Calculated properties

At the HSE06+D3 level, LiCuIn2Se4 (space group I-4) shows a volume per atom of 24.1 Å^3/atom. At the r2SCAN level, BaFe31 (space group #225) shows a mass per unit volume of 7.92 g cm⁻³, a ΔE vs. competing phases of 157 meV/atom, an E_coh of 4.43 eV/atom and a DOS at the Fermi level of 0.65 per eV per atom. According to r2SCAN, Sc2Ru (space group #139) has a heat of formation of -0.51 eV/atom. At the r2SCAN+rVV10 level, cubic strontium titanate(1 1 0) surface (space group #221) shows a specific surface energy of 1.46 J/m2. According to r2SCAN+rVV10, germanium diiodide (space group #166) has a magnetic moment of 0.00 Bohr magnetons per atom. At the HSE06 level, Rb3OCl (space group #62) shows a calculated band gap of 2.65 eV. According to r2SCAN+rVV10, against HSE06's band edges, Na on Mg's site in Mg2CdSeS2 (space group Cmc21) has an acceptor level position above Ev of 1.10 eV and a min(ET − EV, EC − ET) for the deepest defect level of 1.10 eV. According to r2SCAN, Fe4Ir (space group #87) has a heat of formation of -0.14 eV/atom. According to the study of a defect (r2SCAN+rVV10, against HSE06's band edges), Pd on Ag's site in Ag2HgGeTe3S (space group Cm) has an energy of formation of the defect with the Fermi energy at the gap centre, in the growth limit that favours it of 1.15 eV. According to G0W0 from r2SCAN (with r2SCAN's spin-orbit coupling added), Bi3InS6 (space group #160) has a calculated lowest direct energy gap at the G0W0 level including spin–orbit interaction of 0.92 eV and a calculated ΔEg (direct minus fundamental, SOC-corrected G0W0) of 0.00 eV. At the r2SCAN level, Fe5SiB2 (space group I4/mcm) shows a volume per atom of 9.8 Å^3/atom. According to r2SCAN, K2Cd3GeP4 (space group #164) has a mass per unit volume of 4.07 g cm⁻³, a ΔE vs. competing phases of 14 meV/atom and an E_coh of 2.59 eV/atom. According to G0W0 from r2SCAN, Ba3Si2B6O16 (space group #2) has a calculated G₀W₀ gap of 8.76 eV. At the HSE06+D3 level, Sb8Se9S3 (space group P-1) shows a calculated band gap of 1.44 eV. According to r2SCAN+rVV10, ScCdSn (space group #65) has a heat of formation of -0.48 eV/atom. At the r2SCAN+rVV10 level, Li4Sr3La5O12 (space group #6) shows a volume per atom of 13.7 Å^3/atom. According to r2SCAN, LaCu4Si2 (space group Cmmm) has a bulk elastic modulus of 118 GPa. At the the study of a defect in DD-RSH-CAM (with r2SCAN+rVV10's lattice and size correction) level, interstitial K in S8O (space group Pca21) shows a donor ionisation energy EC − ED calculated with DD-RSH-CAM of 1.36 eV, a defect acceptor ionization energy EA − EV from DD-RSH-CAM of 3.26 eV and a deepest defect level from the nearest band edge (DD-RSH-CAM) of 1.36 eV. At the r2SCAN+rVV10 level, Pb2Ti3O8 (space group C2/m) shows a self-trapped electron level depth of 0.97 eV, an electron self-trapping energy of 0.34 eV and an energy gain from electron self-localization on a metal or metalloid atom of 0.34 eV. According to r2SCAN, MgPt7(SO4)8 (space group P-1) has a mass per unit volume of 5.15 g cm⁻³, a ΔE vs. competing phases of 44 meV/atom and an E_coh of 4.34 eV/atom. According to vdW-DF-cx, Sb4(AsO4)(PO4)3 (space group #8) has a mass per unit volume of 4.56 g cm⁻³ and a ΔE vs. competing phases of 4 meV/atom. According to r2SCAN, Mg2AsN3 (space group #44) has a bulk elastic modulus of 139 GPa. At the r2SCAN+rVV10 level, CaPb3Se4 (space group Cmmm) shows a volume per atom of 28.3 Å^3/atom. At the r2SCAN level, Heusler Co2NbAl(1 1 0) surface (space group #225) shows a work function of 4.45 eV. As measured, GaAs (F-43m) has a bulk modulus of 75.3 GPa (298 K, adiabatic). At the r2SCAN+rVV10 level, zinc-blende GaAs (space group F-43m) shows a bulk elastic modulus of 75 GPa. At the r2SCANh level, Ga24Ge5O46(CO2) (space group #10) shows a volume per atom of 10.8 Å^3/atom. At the r2SCANh level, LuMg24Al15N32 (space group #1) shows a calculated band gap of 3.97 eV. At the HSE06 level, Cs2SCl6 (space group #225) shows a calculated band gap of 2.93 eV. According to DD-r2SCANH with spin-orbit coupling, ZrSnO4 (space group #65) has a calculated band gap of 4.91 eV. As measured, KCl (Fm-3m) has a density of 1.99 g/cm³ (300 K) and a cohesive energy of 647.67 kJ/mol, or 3.3563 eV per atom (298 K). According to r2SCAN, rock-salt potassium chloride has a mass per unit volume of 1.99 g cm⁻³, a ΔE vs. competing phases of -341 meV/atom and an E_coh of 3.31 eV/atom. According to r2SCANh, Ba4CaSn11O16 (space group #6) has a calculated band gap of 2.78 eV. According to PBEsol, ThGe (space group Fm-3m) has a modulus of rigidity (G) of 45 GPa and a Young's modulus E of 116 GPa.